With r2SCAN+U, we obtain for hexagonal K2Mn3V2O8(CO3) [P63/m] a compression modulus of 76 GPa. With r²SCAN, we obtain for PtZn4 [I4/m] a worst-axis ρ0λ of 13.3 ×10⁻¹⁶ Ω m². With r²SCAN, we obtain for Ca4MgAg3 [P4/mmm] a L* of 81, a color coordinate a* of 0.00, a CIELAB yellow-blue coordinate b* of 11 and a chroma in the CIE L*a*b* colour space of 11. With r²SCAN, we obtain for tetragonal VNiAl2 [P4/mmm] a number of electrons in occupied 3d states per V atom of 4.1, a centroid of the occupied V 3d PDOS (EF = 0) of -1.55 eV, a number of electrons in occupied 3d states per Ni atom of 8.9, a centroid of the occupied Ni 3d PDOS (EF = 0) of -1.76 eV, a number of electrons in occupied 3p states per Al atom of 2.3 and a centroid of the occupied Al 3p PDOS (EF = 0) of -3.62 eV.